{"compound": "KZn2BO3Cl2", "space_group": "R32", "system": "-0.75% biaxial strain in the (0001) plane", "method": "r²SCAN", "calculated Eg^dir [eV]": 4.749}
{"compound": "ordered Sc0.5Ga0.5N", "space_group": "C2/m", "method": "HSE", "calculated Eg^dir [eV]": 2.585}
{"compound": "zinc-blende InN", "expt.": "band gap = 0.61 eV (zincblende, direct)", "method": "PBEsol0", "calculated Eg^dir [eV]": 1.031}
{"compound": "RbIn2TlSe4 (rubidium indium thallium selenide)", "space_group": "P-6m2", "method": "TPSS", "calculated Eg^dir [eV]": 1.157}